Calculated properties

Calculations on Co3NiAlGe3 (R3, #146) with r2SCAN yield a dNN(Co–Ge) of 2.33 Å, a dNN(Ni–Ge) of 2.36 Å and a dNN(Co–Al) of 2.43 Å.

With r2SCAN, we obtain for Th2Au3Zn (Imm2, #44) a dNN(Au–Zn) of 2.60 Å, a smallest gold–gold separation d_min of 2.81 Å and a dNN(Th–Au) of 3.14 Å.

With r2SCAN, we obtain for Ca5Ag3 (P6_3/mcm, #193) a dNN(Ca–Ag) of 3.13 Å.

With r²SCAN+rVV10, we obtain for BaGd2Se4 (Pnma, #62) a dNN(Gd–Se) of 2.85 Å and a dNN(Ba–Se) of 3.32 Å.

With r2SCAN, we obtain for Pb2TiGeO6 (P4mm, #99) a dNN(Ge–O) of 1.74 Å, a dNN(Ti–O) of 1.74 Å and a dNN(Pb–O) of 2.50 Å.

Calculations on Fr2NaTiF6 (C2/m, #12) with r²SCAN+U yield a dNN(Ti–F) of 1.97 Å, a dNN(Na–F) of 2.27 Å and a dNN(Fr–F) of 3.15 Å.

With r2SCAN, we obtain for YbHgSn (P6_3mc, #186) a dNN(Hg–Sn) of 2.89 Å and a dNN(Yb–Hg) of 3.12 Å.

With r2SCAN, we obtain for RhIr3Si4 (Pm, #6) a dNN(Rh–Si) of 2.39 Å and a dNN(Ir–Si) of 2.40 Å.

With r2SCAN, we obtain for HfNF (R-3m, #166) a dNN(Hf–N) of 2.13 Å and a dNN(Hf–F) of 2.37 Å.

Calculations on RhGaSn (F-43m, #216) with r2SCAN yield a dNN(Rh–Ga) of 2.64 Å and a dNN(Rh–Sn) of 2.64 Å.

With r2SCAN, we obtain for Ca6Pt5 (Immm, #71) a dNN(Ca–Pt) of 2.99 Å.

Calculations on K2NiNp3O12 (C2/m, #12) with r2SCAN yield a dNN(Np–O) of 1.87 Å, a dNN(Ni–O) of 1.99 Å and a dNN(K–O) of 2.81 Å.